Task: estimate the PBEsol result for Fe2TeSO8F2 (C2) (remark: not the ground state).
Answer: density 4.017 g/cm³, mean nearest-neighbor separation 1.741 Å, lattice constant a 7.629 Å, unit-cell parameter c 7.531 Å, lattice angle β of the conventional cell 119.8 deg and average distance d<sub>avg</sub> from Te to the 4 nearest atoms 1.829 Å

Q: What does PBE+D3(BJ) give for LaYO<sub>2</sub>I<sub>2</sub> (Imma)?
A: The density is 5.766 g/cm³, the mean nearest-neighbor separation is 2.643 Å, the lattice constant a is 5.693 Å, the lattice constant b is 5.708 Å, the unit-cell parameter c is 18.21 Å and the average distance d<sub>avg</sub> from La to the 4 nearest atoms is 2.391 Å.